DFT results

dehydrated amorphous SiO2 with strained, exposed Si sites and 1.4 free OH/nm², C atom (bonded to H, 2 C and Hf; one of 10 alike) of intact adsorbed HfCp2Cl2, 0.69 nm⁻² coverage | HSE06 ΔSCF on r²SCAN+rVV10 geometries (remark: not checked against measurements; one small patch, and a learned potential made the glass; the surface is metastable, as it has a lower form) | core-level C 1s binding-energy shift (relative to C bonded to H, 2 C and Hf in gaseous HfCp2Cl2): 0.60 eV